Within RS-DDH, Zn$_{Al}$ in SrAlNbO$_5$ in C2/c (1 in 4) is found to have a calculated maximum gap around the Fermi energy of 3.688 eV, a calculated energy gap between occupied and unoccupied states of 1.058 eV, a total spin magnetic moment of the cell of 1 Bohr magnetons and a maximum local spin moment of 0.334 Bohr magnetons.

Neutral V$_{Al}$ (site 3 of 4) in GaAl$_4$B$_3$N$_8$ in Cm (48-atom cell) was studied in PBEsol (remark: doubtful: the cell isn't fully relaxed), where its calculated maximum gap around the Fermi energy equals 3.311 eV and its calculated energy gap between occupied and unoccupied states equals 0.000 eV.

Within r²SCANh, Se$_{Br}$ in NaIBr$_2$ in P6$_3$/mmc (1 in 16) is found to have a calculated maximum gap around the Fermi energy of 1.394 eV, a calculated energy gap between occupied and unoccupied states of 0.000 eV, a total spin magnetic moment of the cell of 1 Bohr magnetons and a maximum local spin moment of 0.311 Bohr magnetons.

In$_{B}$ (site 3 of 3) in AlB$_6$N$_7$ in C2 (1 in 24) was studied in DD-RSH-CAM+SOC, where its calculated maximum gap around the Fermi energy equals 6.026 eV and its calculated energy gap between occupied and unoccupied states equals 6.026 eV.

Ga substituting for Fe in LiFePO4 in Cmcm (1 in 4) was studied in r²SCAN+rVV10, where its calculated maximum gap around the Fermi energy equals 1.147 eV and its calculated energy gap between occupied and unoccupied states equals 0.042 eV.

Ge$_2$Sb$_4$Se$_3$Te$_5$ in R3m was studied in HSE06, where its calculated maximum gap around the Fermi energy equals 0.386 eV and its calculated energy gap between occupied and unoccupied states equals 0.386 eV.

Si$_{Zn}$ in ZnTe (zinc telluride) in P6$_4$22 (16.7% Si) was studied in HSE06, where its calculated maximum gap around the Fermi energy equals 1.152 eV and its calculated energy gap between occupied and unoccupied states equals 1.152 eV. In experiments on undoped ZnTe (F-43m), the band gap is 2.26 eV (298 K).

K$_2$H$_2$VOF$_5$ in C2/c was studied in HSE12s (remark: doubtful), where its calculated maximum gap around the Fermi energy equals 4.797 eV.

Within HSE06, Mg$_2$CdO$_3$ in Cc is found to have a calculated maximum gap around the Fermi energy of 3.216 eV and a calculated energy gap between occupied and unoccupied states of 3.216 eV.

Within HSE06, neutral V$_{Cl}$ in CaH$_{12}$O$_6$Cl$_2$ in P321 (42-atom cell) is found to have a calculated maximum gap around the Fermi energy of 4.489 eV, a calculated energy gap between occupied and unoccupied states of 0.437 eV, a total spin magnetic moment of the cell of 1 Bohr magnetons and a maximum local spin moment of 0.025 Bohr magnetons.

Within LDA, YSc5InN7 in R3m is found to have a calculated maximum gap around the Fermi energy of 0.205 eV and a calculated energy gap between occupied and unoccupied states of 0.205 eV.

YScN$_2$ in C2 was studied in r2SCAN, where its calculated maximum gap around the Fermi energy equals 0.466 eV and its calculated energy gap between occupied and unoccupied states equals 0.466 eV.